Computed values

When an O atom (bonded to 1 In, 1 Ga and 1 Zn; 2.60 Å from the defect) at an O vacancy holding one H (charge +1; as H on metal; the missing O was bonded to 1 In, 1 Ga and 1 Zn; nearest metals Zn at 1.8 Å, In at 2.0 Å, Ga at 2.5 Å, Ga at 3.3 Å and In at 3.7 Å) in amorphous InGaZnO<sub>4</sub> cooled from the melt at 3 K/ps is calculated with DFT (r2SCAN) (remark: not checked against measurements; a learned potential made the glass; without the cell's charged background, about 0.2 eV higher per unit of positive charge; with the core hole its sign may differ), the initial-state O 1s binding-energy shift (relative to its element's mean in the defect-free film) is -0.19 eV and the initial-state O 1s binding-energy shift (relative to the same atom without the defect) is -0.01 eV.
When an O atom (neighbours Zn at 1.94 Å (which has 5 O), Zn at 2.02 Å (4 O), In at 2.08 Å (5 O), Zn at 2.19 Å (4 O); 2.21 Å from the defect) at an O vacancy with one H 4.2 Å away (charge -1; as H on metal; the missing O was bonded to 1 In and 3 Zn; the metals nearest to the vacant site are Ga at 1.5 Å, In at 1.8 Å, Zn at 2.5 Å, Zn at 2.6 Å and Zn at 3.3 Å) in amorphous oxide with a metal composition of In:Ga:Zn = 1:1:4 is calculated with DFT (r2SCAN) (remark: not checked against measurements; a learned potential made the glass; metals trap two of the electrons, and in HSE06 such forms are almost never as stable as charge +1; without the cell's charged background, about 0.2 eV higher per unit of positive charge; with the core hole its sign may differ), the initial-state O 1s binding-energy shift (relative to its element's mean in the defect-free film) is -1.10 eV and the initial-state O 1s binding-energy shift (relative to the same atom without the defect) is -0.71 eV.
When an O atom (bonded to 2 In and 2 Zn; 3.13 Å from the defect) at interstitial H (charge -1; as H on metal; nearest metals Zn at 1.6 Å, Zn at 1.7 Å, In at 2.8 Å, Zn at 2.8 Å and Zn at 3.3 Å) in amorphous oxide of In and Zn in the atomic ratio 1:2 is calculated with DFT (r2SCAN) (remark: not checked against measurements; a learned potential made the glass; usually not the lowest form at this charge; without the cell's charged background, about 0.2 eV higher per unit of positive charge; with the core hole its sign may differ), the initial-state O 1s binding-energy shift (relative to its element's mean in the defect-free film) is 0.33 eV and the initial-state O 1s binding-energy shift (relative to the same atom without the defect) is -0.06 eV.
When an O atom (bonded to 3 In and 1 Zn; 2.72 Å from the defect) at interstitial H (charge -1; as a hydroxyl; nearest metals Zn at 2.2 Å, In at 2.3 Å, In at 2.4 Å, In at 2.6 Å and Zn at 2.7 Å) in amorphous oxide of In and Zn in the atomic ratio 2:1 is calculated with DFT (r2SCAN) (remark: not checked against measurements; a learned potential made the glass; it may ionize in a larger cell; metals trap two of the electrons, and in HSE06 such forms are almost never as stable as charge +1; includes a lasting rearrangement of the glass; without the cell's charged background, about 0.2 eV higher per unit of positive charge; with the core hole its sign may differ), the initial-state O 1s binding-energy shift (relative to its element's mean in the defect-free film) is -0.28 eV and the initial-state O 1s binding-energy shift (relative to the same atom without the defect) is -0.03 eV.
When an O atom (bonded to 4 In; 3.90 Å from the defect) at interstitial H (charge +1; as a hydroxyl; nearest metals In at 2.5 Å, In at 2.6 Å, Ga at 2.6 Å, In at 3.0 Å and In at 3.3 Å) in amorphous oxide of In and Ga in the atomic ratio 2:1 is calculated with DFT (r2SCAN) (remark: not checked against measurements; a learned potential made the glass; without the cell's charged background, about 0.2 eV higher per unit of positive charge; with the core hole its sign may differ), the initial-state O 1s binding-energy shift (relative to its element's mean in the defect-free film) is 0.74 eV and the initial-state O 1s binding-energy shift (relative to the same atom without the defect) is 0.05 eV.
When an O atom (bonded to 1 In, 1 Ga and 1 Zn; 3.01 Å from the defect) at an O vacancy (charge 0; the missing O was bonded to 3 In; nearest metals In at 1.4 Å, In at 2.1 Å, In at 2.2 Å, Ga at 3.1 Å and Zn at 3.3 Å) in amorphous In-Ga-Zn oxide (In:Ga:Zn = 2:3:1) is calculated with DFT (r2SCAN) (remark: not checked against measurements; a learned potential made the glass; with the core hole its sign may differ), the initial-state O 1s binding-energy shift (relative to its element's mean in the defect-free film) is -0.36 eV and the initial-state O 1s binding-energy shift (relative to the same atom without the defect) is -0.23 eV.
We ran DFT (r2SCAN) on an O atom (bonded to 1 In and 3 Ga; to 3 Ga without the defect; 3.43 Å from the defect) at interstitial H (charge +1; as a hydroxyl; nearest metals Zn at 2.5 Å, Ga at 2.6 Å, In at 2.6 Å, Ga at 2.8 Å and Ga at 2.8 Å) in amorphous oxide with a metal composition of In:Ga:Zn = 1:4:1 (remark: not checked against measurements; a learned potential made the glass; includes a lasting rearrangement of the glass; without the cell's charged background, about 0.2 eV higher per unit of positive charge; with the core hole its sign may differ) and found that its initial-state O 1s binding-energy shift (relative to its element's mean in the defect-free film) is 0.60 eV and its initial-state O 1s binding-energy shift (relative to the same atom without the defect) is 0.43 eV.
We ran DFT (r2SCAN) on an O atom (bonded to 1 Ga and 2 Zn; 3.11 Å from the defect) at interstitial H (charge -1; as H on metal; nearest metals Zn at 1.7 Å, Zn at 1.8 Å, Zn at 1.9 Å, Zn at 2.6 Å and Zn at 3.3 Å) in amorphous oxide of Ga and Zn in the atomic ratio 1:2 (remark: not checked against measurements; a learned potential made the glass; usually not the lowest form at this charge; without the cell's charged background, about 0.2 eV higher per unit of positive charge; with the core hole its sign may differ) and found that its initial-state O 1s binding-energy shift (relative to its element's mean in the defect-free film) is -0.64 eV and its initial-state O 1s binding-energy shift (relative to the same atom without the defect) is -0.09 eV.
When an O atom (bonded to 2 In and 2 Zn; 3.04 Å from the defect) at an O vacancy with one H 2.0 Å away (charge -1; as H on metal; the missing O was bonded to 3 In and 1 Zn; the metals nearest to the vacant site are Zn at 1.5 Å, In at 2.0 Å, In at 2.3 Å, In at 2.8 Å and In at 3.0 Å) in amorphous oxide of In and Zn in the atomic ratio 1:1 is calculated with DFT (r2SCAN) (remark: not checked against measurements; a learned potential made the glass; it may ionize in a larger cell; metals trap two of the electrons, and in HSE06 such forms are almost never as stable as charge +1; without the cell's charged background, about 0.2 eV higher per unit of positive charge; with the core hole its sign may differ), the initial-state O 1s binding-energy shift (relative to its element's mean in the defect-free film) is -0.20 eV and the initial-state O 1s binding-energy shift (relative to the same atom without the defect) is -0.09 eV.
When an O atom (bonded to 2 In, 1 Ga and 1 Zn; 2.89 Å from the defect) at an O vacancy (charge +2; the missing O was bonded to 1 In, 2 Ga and 1 Zn; nearest metals In at 2.2 Å, Ga at 2.3 Å, Ga at 2.3 Å, Zn at 2.4 Å and Ga at 3.2 Å) in amorphous In-Ga-Zn oxide (In:Ga:Zn = 1:2:1) is calculated with DFT (r2SCAN) (remark: not checked against measurements; a learned potential made the glass; includes a lasting rearrangement of the glass; without the cell's charged background, about 0.2 eV higher per unit of positive charge; with the core hole its sign may differ), the initial-state O 1s binding-energy shift (relative to its element's mean in the defect-free film) is 0.02 eV and the initial-state O 1s binding-energy shift (relative to the same atom without the defect) is 0.09 eV.
When an O atom (bonded to 3 In and 1 Zn; 2.80 Å from the defect) at an O vacancy holding two H (charge 0; as two H on metals; the missing O was bonded to 2 In, 1 Ga and 1 Zn; nearest metals Zn at 1.7 Å, Ga at 2.0 Å, In at 2.8 Å, In at 2.8 Å and In at 3.2 Å) in amorphous oxide with a metal composition of In:Ga:Zn = 3:2:1 is calculated with DFT (r2SCAN) (remark: not checked against measurements; a learned potential made the glass; includes a lasting rearrangement of the glass; with the core hole its sign may differ), the initial-state O 1s binding-energy shift (relative to its element's mean in the defect-free film) is 0.51 eV and the initial-state O 1s binding-energy shift (relative to the same atom without the defect) is 0.10 eV.
When an O atom (bonded to 3 In and 1 Zn; 3.96 Å from the defect) at interstitial H (charge +1; as a hydroxyl; nearest metals Ga at 2.7 Å, In at 2.7 Å, In at 2.8 Å, In at 2.9 Å and In at 3.0 Å) in amorphous oxide with a metal composition of In:Ga:Zn = 4:1:1 is calculated with DFT (r2SCAN) (remark: not checked against measurements; a learned potential made the glass; includes a lasting rearrangement of the glass; without the cell's charged background, about 0.2 eV higher per unit of positive charge; with the core hole its sign may differ), the initial-state O 1s binding-energy shift (relative to its element's mean in the defect-free film) is 0.03 eV and the initial-state O 1s binding-energy shift (relative to the same atom without the defect) is 0.28 eV.
We ran DFT (r2SCAN) on an O atom (bonded to 1 In, 1 Ga and 2 Zn; 2.63 Å from the defect) at an O vacancy (charge 0; the missing O was bonded to 1 In, 1 Ga and 2 Zn; nearest metals Ga at 1.4 Å, Zn at 1.6 Å, Zn at 1.7 Å, In at 2.7 Å and Zn at 3.3 Å) in amorphous oxide with a metal composition of In:Ga:Zn = 5:1:6 (remark: not checked against measurements; a learned potential made the glass; with the core hole its sign may differ) and found that its initial-state O 1s binding-energy shift (relative to its element's mean in the defect-free film) is 0.27 eV and its initial-state O 1s binding-energy shift (relative to the same atom without the defect) is 0.14 eV.
When an O atom (bonded to 2 In and 2 Ga; 3.16 Å from the defect) at interstitial H (charge -1; as a hydroxyl; nearest metals Ga at 2.4 Å, Ga at 2.5 Å, Ga at 2.5 Å, In at 2.9 Å and Ga at 3.2 Å) in amorphous oxide of In and Ga in the atomic ratio 1:2 is calculated with DFT (r2SCAN) (remark: not checked against measurements; a learned potential made the glass; metals trap two of the electrons, and in HSE06 such forms are almost never as stable as charge +1; without the cell's charged background, about 0.2 eV higher per unit of positive charge; with the core hole its sign may differ), the initial-state O 1s binding-energy shift (relative to its element's mean in the defect-free film) is 0.04 eV and the initial-state O 1s binding-energy shift (relative to the same atom without the defect) is -0.29 eV.
We ran DFT (r2SCAN) on an O atom (bonded to 1 In and 3 Zn; 2.84 Å from the defect) at interstitial H (charge -1; as a hydroxyl; nearest metals In at 2.5 Å, In at 2.6 Å, Zn at 2.6 Å, Zn at 2.7 Å and Zn at 2.7 Å) in amorphous oxide with a metal composition of In:Ga:Zn = 3:1:2 (remark: not checked against measurements; a learned potential made the glass; metals trap two of the electrons, and in HSE06 such forms are almost never as stable as charge +1; includes a lasting rearrangement of the glass; without the cell's charged background, about 0.2 eV higher per unit of positive charge; with the core hole its sign may differ) and found that its initial-state O 1s binding-energy shift (relative to its element's mean in the defect-free film) is -0.26 eV and its initial-state O 1s binding-energy shift (relative to the same atom without the defect) is 0.26 eV.
When an O atom (bonded to 4 Zn; 2.95 Å from the defect) at an O vacancy holding one H (charge +1; as H on metal; the missing O was bonded to 1 In and 3 Zn; nearest metals Zn at 2.0 Å, Zn at 2.2 Å, In at 2.6 Å, Zn at 2.7 Å and Zn at 3.2 Å) in amorphous oxide of In and Zn in the atomic ratio 1:5 is calculated with DFT (r2SCAN) (remark: not checked against measurements; a learned potential made the glass; without the cell's charged background, about 0.2 eV higher per unit of positive charge; with the core hole its sign may differ), the initial-state O 1s binding-energy shift (relative to its element's mean in the defect-free film) is 0.03 eV and the initial-state O 1s binding-energy shift (relative to the same atom without the defect) is 0.10 eV.
When an O atom (bonded to 3 In and 1 Zn; 3.25 Å from the defect) at interstitial H (charge -1; as H on metal; nearest metals Zn at 1.7 Å, In at 2.2 Å, In at 2.4 Å, Zn at 3.1 Å and In at 3.1 Å) in amorphous oxide of In and Zn in the atomic ratio 5:1 is calculated with DFT (r2SCAN) (remark: not checked against measurements; a learned potential made the glass; usually not the lowest form at this charge; includes a lasting rearrangement of the glass; without the cell's charged background, about 0.2 eV higher per unit of positive charge; with the core hole its sign may differ), the initial-state O 1s binding-energy shift (relative to its element's mean in the defect-free film) is 0.15 eV and the initial-state O 1s binding-energy shift (relative to the same atom without the defect) is -0.12 eV.
When an O atom (bonded to 1 In and 2 Ga; 3.51 Å from the defect) at an O vacancy with one H 2.6 Å away (charge -1; as H on metal; the missing O was bonded to 2 In and 1 Ga; the metals nearest to the vacant site are Ga at 1.6 Å, In at 1.9 Å, In at 2.0 Å, Ga at 3.6 Å and In at 3.7 Å) in amorphous oxide of In and Ga in the atomic ratio 1:1 is calculated with DFT (r2SCAN) (remark: not checked against measurements; a learned potential made the glass; metals trap two of the electrons, and in HSE06 such forms are almost never as stable as charge +1; without the cell's charged background, about 0.2 eV higher per unit of positive charge; with the core hole its sign may differ), the initial-state O 1s binding-energy shift (relative to its element's mean in the defect-free film) is -0.12 eV and the initial-state O 1s binding-energy shift (relative to the same atom without the defect) is -0.14 eV.
We ran DFT (r2SCAN) on an O atom (bonded to 2 In and 2 Zn; 2.68 Å from the defect) at interstitial H (charge +1; as a hydroxyl; nearest metals Zn at 2.5 Å, Zn at 2.5 Å, In at 2.6 Å, In at 2.7 Å and In at 2.8 Å) in amorphous In-Ga-Zn oxide (In:Ga:Zn = 1:3:2) (remark: not checked against measurements; a learned potential made the glass; without the cell's charged background, about 0.2 eV higher per unit of positive charge; with the core hole its sign may differ) and found that its initial-state O 1s binding-energy shift (relative to its element's mean in the defect-free film) is -0.01 eV and its initial-state O 1s binding-energy shift (relative to the same atom without the defect) is 0.18 eV.
When an O atom (neighbours Ga at 1.88 Å (which has 4 O), Zn at 2.06 Å (4 O), Zn at 2.09 Å (4 O), In at 2.17 Å (5 O); 2.38 Å from the defect) at an O vacancy (charge +2; the missing O was bonded to 1 Ga and 3 Zn; nearest metals Zn at 2.2 Å, Ga at 2.3 Å, Zn at 2.5 Å, Zn at 2.6 Å and Ga at 3.1 Å) in amorphous oxide with a metal composition of In:Ga:Zn = 1:3:6 is calculated with DFT (r2SCAN) (remark: not checked against measurements; a learned potential made the glass; includes a lasting rearrangement of the glass; without the cell's charged background, about 0.2 eV higher per unit of positive charge; with the core hole its sign may differ), the initial-state O 1s binding-energy shift (relative to its element's mean in the defect-free film) is 0.66 eV and the initial-state O 1s binding-energy shift (relative to the same atom without the defect) is 0.50 eV.
We ran DFT (r2SCAN) on an O atom (bonded to 2 Ga and 2 Zn; 3.35 Å from the defect) at interstitial H (charge +1; as a hydroxyl; nearest metals Ga at 2.3 Å, Ga at 2.5 Å, Ga at 2.5 Å, Ga at 2.7 Å and Zn at 2.8 Å) in amorphous oxide of Ga and Zn in the atomic ratio 2:1 (remark: not checked against measurements; a learned potential made the glass; includes a lasting rearrangement of the glass; without the cell's charged background, about 0.2 eV higher per unit of positive charge; with the core hole its sign may differ) and found that its initial-state O 1s binding-energy shift (relative to its element's mean in the defect-free film) is 0.64 eV and its initial-state O 1s binding-energy shift (relative to the same atom without the defect) is 0.01 eV.
When an O atom (neighbours Zn at 1.89 Å (which has 4 O), In at 2.19 Å (6 O), In at 2.21 Å (5 O), In at 2.27 Å (5 O); 3.0 Å from the defect) at an O vacancy (charge 0; the missing O was bonded to 3 In and 1 Zn; nearest metals In at 2.0 Å, In at 2.1 Å, Zn at 2.5 Å, In at 2.7 Å and Zn at 2.9 Å) in amorphous oxide with a metal composition of In:Ga:Zn = 3:1:1 is calculated with DFT (r2SCAN) (remark: not checked against measurements; a learned potential made the glass; it may ionize in a larger cell; with the core hole its sign may differ), the initial-state O 1s binding-energy shift (relative to its element's mean in the defect-free film) is 0.22 eV and the initial-state O 1s binding-energy shift (relative to the same atom without the defect) is -0.31 eV.
When an O atom (bonded to 3 Ga; 3.60 Å from the defect) at an O vacancy (charge 0; the missing O was bonded to 3 Ga; nearest metals Ga at 1.3 Å, Ga at 1.4 Å, Ga at 3.0 Å, Ga at 3.2 Å and Ga at 3.5 Å) in amorphous oxide of Ga and Zn in the atomic ratio 5:1 is calculated with DFT (r2SCAN) (remark: not checked against measurements; a learned potential made the glass; includes a lasting rearrangement of the glass; with the core hole its sign may differ), the initial-state O 1s binding-energy shift (relative to its element's mean in the defect-free film) is 0.13 eV and the initial-state O 1s binding-energy shift (relative to the same atom without the defect) is -0.10 eV.
When an O atom (bonded to 3 In; to 4 In without the defect; 3.32 Å from the defect) at an O vacancy holding two H (charge 0; as two H on metals; the missing O was bonded to 1 In, 2 Ga and 1 Zn; nearest metals Ga at 1.7 Å, Zn at 1.8 Å, In at 2.2 Å, Ga at 3.1 Å and In at 3.7 Å) in amorphous oxide with a metal composition of In:Ga:Zn = 2:1:1 is calculated with DFT (r2SCAN) (remark: not checked against measurements; a learned potential made the glass; with the core hole its sign may differ), the initial-state O 1s binding-energy shift (relative to its element's mean in the defect-free film) is -0.04 eV and the initial-state O 1s binding-energy shift (relative to the same atom without the defect) is -0.30 eV.
When an O atom (bonded to 2 In and 1 Ga; 3.59 Å from the defect) at interstitial H (charge -1; as a hydroxyl; nearest metals Ga at 2.3 Å, Ga at 2.5 Å, Ga at 2.6 Å, Zn at 2.6 Å and In at 2.6 Å) in amorphous oxide with a metal composition of In:Ga:Zn = 2:1:2 is calculated with DFT (r2SCAN) (remark: not checked against measurements; a learned potential made the glass; metals trap two of the electrons, and in HSE06 such forms are almost never as stable as charge +1; includes a lasting rearrangement of the glass; without the cell's charged background, about 0.2 eV higher per unit of positive charge; with the core hole its sign may differ), the initial-state O 1s binding-energy shift (relative to its element's mean in the defect-free film) is -0.07 eV and the initial-state O 1s binding-energy shift (relative to the same atom without the defect) is 0.27 eV.
We ran DFT (r2SCAN) on an O atom (bonded to 2 Ga and 1 Zn; 3.48 Å from the defect) at interstitial H (charge -1; as a hydroxyl; nearest metals Ga at 2.3 Å, Zn at 2.4 Å, Zn at 2.6 Å, Zn at 2.7 Å and Zn at 2.9 Å) in amorphous Ga-Zn oxide (Ga:Zn = 1:1) (remark: not checked against measurements; a learned potential made the glass; metals trap two of the electrons; without the cell's charged background, about 0.2 eV higher per unit of positive charge; with the core hole its sign may differ) and found that its initial-state O 1s binding-energy shift (relative to its element's mean in the defect-free film) is 0.15 eV and its initial-state O 1s binding-energy shift (relative to the same atom without the defect) is 0.17 eV.
When an O atom (bonded to 4 Zn; 3.76 Å from the defect) at an O vacancy (charge +2; the missing O was bonded to 4 Zn; nearest metals Zn at 2.2 Å, Zn at 2.4 Å, Zn at 2.5 Å, Zn at 2.8 Å and Zn at 3.5 Å) in amorphous oxide of In and Zn in the atomic ratio 1:3 is calculated with DFT (r2SCAN) (remark: not checked against measurements; a learned potential made the glass; without the cell's charged background, about 0.2 eV higher per unit of positive charge; with the core hole its sign may differ), the initial-state O 1s binding-energy shift (relative to its element's mean in the defect-free film) is 0.48 eV and the initial-state O 1s binding-energy shift (relative to the same atom without the defect) is 0.24 eV.
When an O atom (bonded to 4 Zn; 3.35 Å from the defect) at an O vacancy with one H 2.1 Å away (charge -1; as H on metal; the missing O was bonded to 1 Ga and 2 Zn; the metals nearest to the vacant site are Ga at 1.4 Å, Zn at 1.7 Å, Zn at 1.7 Å, Zn at 2.9 Å and Ga at 3.2 Å) in amorphous Ga-Zn oxide (Ga:Zn = 1:5) is calculated with DFT (r2SCAN) (remark: not checked against measurements; a learned potential made the glass; metals trap two of the electrons, and in HSE06 such forms are almost never as stable as charge +1; without the cell's charged background, about 0.2 eV higher per unit of positive charge; with the core hole its sign may differ), the initial-state O 1s binding-energy shift (relative to its element's mean in the defect-free film) is -0.65 eV and the initial-state O 1s binding-energy shift (relative to the same atom without the defect) is -0.08 eV.